Calculated properties

Within PBEsol ΔSCF on r²SCAN geometries, the Mg-S pair (MgSi–SO) in alpha-quartz SiO2 (P3_221) (charge 0, atom: Mg with 4 O at 1.85 to 2.20 Å, part of the defect) (remark: such values missed their lab check, which had only other elements; the frozen core may make Mg's shifts 10 to 20% too large) is found to have a core-level Mg 2p binding-energy shift (relative to Mg on Si's site at charge -2) of 3.88 eV.

The reaction O(surface) + 2 HF(g) → 2 F(surface) + H2O(g) on amorphous HfO2 with 0.8 oxygen atoms per nm² of its clean surface exchanged for fluorine at 2 F per O (1.20 nm² cell) was studied in RPBE//r²SCAN+rVV10 (remark: not checked against measurements; one patch of a glass that a learned potential made), where its mean reaction energy (from zero up to this coverage) equals -2.40 eV.

The reaction O-H* + HfCl4 → O-HfCl3* + HCl (first ligand exchange) on a-Ta2O5 slab with a surface OH concentration of 4.7 per nm² (1.27 nm² cell) was studied in HSE06-D3(BJ)//r²SCAN+rVV10 (remark: r2SCAN+rVV10 missed its lab check on barriers; one patch of a glass that a learned potential made), where its activation barrier (from the adsorbed state) equals 0.75 eV, its transition-state energy (relative to the separated reactants) equals -1.56 eV and its reverse barrier (from the adsorbed products) equals 0.49 eV.

An O atom (neighbours Zn at 1.99 Å (which has 3 O), Zn at 2.05 Å (3 O), In at 2.16 Å (5 O), In at 2.17 Å (5 O); 2.8 Å from the defect) at an O vacancy (charge 0; the missing O was bonded to 1 In and 3 Zn; nearest metals Zn at 1.6 Å, In at 1.6 Å, Zn at 2.3 Å, Zn at 3.0 Å and Zn at 3.1 Å) in low-density non-crystalline InGaZnO4 (mass density 4.75 g/cm³) was studied in r²SCAN (remark: such values missed their lab check; a learned potential made the glass; includes a lasting rearrangement of the glass), where its quadrupole coupling C_Q of ¹⁷O equals -2.97 MHz and its field-gradient asymmetry η equals 0.81.

An O atom (bonded to C, and to 2 Ru of the surface) of intact adsorbed butanal on bare (0001)-oriented ruthenium surface (coverage 0.99 per nm²) was studied in r²SCAN ΔSCF on r²SCAN+rVV10 geometries (remark: not checked against measurements), where its core-level O 1s binding-energy shift (relative to O bonded to C in gaseous butanal, after adding the adsorbate-free surface's work function) equals -2.28 eV, its initial-state part of the O 1s shift (relative to O bonded to C in gaseous butanal, after adding the adsorbate-free surface's work function) equals 2.07 eV and its final-state (screening) part of the O 1s shift (relative to O bonded to C in gaseous butanal, after adding the adsorbate-free surface's work function) equals -4.35 eV.

Within r²SCAN+rVV10, a single Mo adatom on 2 ML pseudomorphic Nb/Mo(110) (remark: this method missed its lab check on metal adatoms; the added element's arrangement is assumed) is found to have an adsorption energy from the free atom (negative if bound) of -3.805 eV.

ML SnS (SnS structure) (at +4% biaxial strain, relaxed from a polar start) was studied in r²SCAN+rVV10 (remark: not checked against measurements), where its lattice constant along the armchair axis equals 4.509 Å, its lattice constant along the zigzag axis equals 4.123 Å, its thickness between its outer atomic planes equals 2.87 Å, its polar displacement of the metals along the armchair axis equals 0.554 Å, its in-plane 2D polarization equals 365 pC/m and its effective charge of a metal atom over its polar displacement equals 3.8 e.

Within DD-PBE0 on HSE06 geometries, Au on Si's site next to interstitial C in diamond cubic Si (Fd-3m) (charge 0, spin 3/2, about Cs symmetry) (remark: a state with opposed spins is lower; the ground state is unsure) is found to have a net spin on all the Au atoms of 0.28 electrons, a net spin on all the C atoms of 0.53 electrons and a net spin on all the Si atoms of 2.19 electrons.

An F atom (bonded to Si; accepting an H bond from O; one of 2 alike) of intact adsorbed SiF2 on amorphous Al2O3 with 7.2 OH per nm² (coverage 0.90 per nm²) was studied in r²SCAN ΔSCF on r²SCAN+rVV10 geometries (remark: not checked against measurements; one small patch, and a learned potential made the glass; the surface is metastable, as it has a lower form; a bond of the surface opens), where its core-level F 1s binding-energy shift (relative to F bonded to Si in gaseous SiF2) equals -2.46 eV, its initial-state part of the F 1s shift (relative to F bonded to Si in gaseous SiF2) equals -1.23 eV and its final-state (screening) part of the F 1s shift (relative to F bonded to Si in gaseous SiF2) equals -1.23 eV.

Within r²SCAN+rVV10, C2H6 adsorbed on bare β-Ga2O3(010) (coverage 0.73 per nm², intact) (remark: the surface is metastable, as it has a lower form) is found to have a deformation energy of the surface of 0.07 eV, a deformation energy of the adsorbate of 0.07 eV, an interaction energy of the deformed adsorbate and surface of -0.77 eV and a nonlocal dispersion term of the adsorption energy of -0.23 eV.

Within r²SCAN+rVV10, one H2O molecule in hydrogenated amorphous silicon nitride (a-SiN:H, 20 at.% H, Si44N62H26 supercell) (at one cell's bottleneck, in a ring of 9 Si and 9 N atoms, centred 1.4 Å from the nearest atom of the undisturbed glass, closest contact H to N 1.49 Å, at the transition state) (remark: the glass is a bond-switching model; for the intact gas, which may also react with the glass) is found to have a harmonic wavenumber of the guest with the glass held still (7th highest mode) of 430 cm-1 and a harmonic wavenumber of the guest with the glass held still (8th highest mode) of 280 cm-1.